compound, case, functional, remark, result
amorphous Si3N4 with 4.3 NH2 and 4.3 NH per nm², "reaction [C5H7O2]* + Hf(OiPr)4 → OiPr* + [C5H7O2]Hf(OiPr)3 (Hf(OiPr)4 = tetraisopropoxohafnium) at a full inhibitor layer of acetylacetone (enol) (bound by Hacac + NH2* → C5H7O2* + NH3; 3.4 per nm²), less one molecule per cell,, 1.16 nm² cell, gas at 10 Pa", transition-state theory on ωB97M-V//r2SCAN+rVV10, not checked against measurements; crowded by its periodic images; its edge-sharing tetrahedra may be unusually reactive; one patch of a glass that a learned potential made; the slab has a lower form; with estimated vibrations, "log10 of the net rate per site in s⁻¹, ignoring competing reactions (150 °C) -24.4; log10 of the net rate per site in s⁻¹, ignoring competing reactions (250 °C) -20.9; log10 of the net rate per site in s⁻¹, ignoring competing reactions (350 °C) -18.6"
"H-terminated Si0.75Ge0.25(001)-(2×1), pseudomorphically strained to Si (−1.0%)", "reaction GeH4(g) + H* → GeH3* + H2(g) (exchange with a surface group; the molecule's Ge atom gives one of its own H atoms to the leaving group, and takes the surface's) at a surface Si atom, surface cell area 2.36 nm²", RPBE//r2SCAN+rVV10, not checked against measurements; one random arrangement of the alloy; other bonds change too, "reaction energy (from the separated reactants to the separated products) -0.10 eV; reaction energy (from the separated reactants to the adsorbed products, before desorption) -0.05 eV; desorption energy of the gaseous product -0.05 eV"